Calculated properties

## hexagonal InAlSeS2 in P61, #169
HSE06 results
calculated band gap Eg: 2.96 eV